Computed values

## CIN (R3m), at 1 GPa
HSE12 results
calculated band gap: 5.95 eV